Calculated properties

DD-PBE0 on HSE06 geometries gives the Al–N complex (Al_Ga–Nᵢ) in gallium mononitride (charge +1, spin 1, about Cs symmetry, nucleus: Ga with 4 N at 1.92 to 1.95 Å, 4.56 Å from the atom with the most spin, mean of 2 alike) (remark: the isotropic part lacks core polarization) an isotropic hf interaction constant a of ⁶⁹Ga of 6.32 MHz and a ⁶⁹Ga anisotropic hyperfine parameter b (A∥ = a + 2b) of 0.97 MHz. PBEsol on HSE06 geometries predicts that a W substitutional on Ga (WGa) in beta-gallium sesquioxide [C2/m, no. 12] (charge +2, spin 1/2, on the Ga site with 6 O at a mean 2.00 Å, about Cs symmetry, nucleus: Ga with 6 O at 1.90 to 2.12 Å, 3.14 Å from the atom with the most spin, mean of 2 alike) (remark: the isotropic part lacks core polarization) has an isotropic hf interaction constant a of ⁶⁹Ga of 332 MHz and a ⁶⁹Ga anisotropic hyperfine parameter b (A∥ = a + 2b) of 4.37 MHz.